compound & symmetry & system & method & remark & Ru local moment for q = -1 (PAW sphere) [μ_B] \\
\hline
MgZn3Se4 & P-43m & Ru on Zn's site, an ordered alloy & r2SCAN & the spin is unsure & 2.29 \\